First-principles data

amorphous oxide of In and Zn in the atomic ratio 1:2, Zn atom (bonded to 4 O at 1.92 to 2.02 Å), quenched structure 1, no defects
functional: r²SCAN with semicore states
remark: such values missed their lab check; a learned potential made the glass
nuclear quadrupole coupling constant C_Q of ⁶⁷Zn: 30.6 MHz

dissociation of [Al(C6H6O7)(H2O)3]⁺ into [Al(C6H5O7)(H2O)3] and H⁺ in aqueous solution, ligand, in any protonation state: citrate
functional: PBE0-D3(BJ)/SMD//B3LYP-D4 with 12 explicit outer waters
remark: the same calculation in ωB97M-V/SMD missed its lab check; the method's mean absolute error on like measurements is 2.2 log units
acid dissociation constant (pKa) at 25 °C: 2.2

the gas-phase dissociative electron attachment e⁻ + ZrCl(NMe2)2 → ZrCl(NMe2) + NMe2⁻
functional: PBE0-D3(BJ)//ωB97X-D3(BJ)
remark: not checked against measurements; a ground state's spin is unsure
thermodynamic energy threshold E_thr at 0 K: 3.51 eV

HF adsorbed on α-quartz SiO2(10-10) with 7.6 vicinal silanols per nm², 0.76 intact molecules per nm²
functional: RPA@PBEsol//r²SCAN+rVV10
remark: not checked against measurements
ΔE_ads (negative means binding): -0.46 eV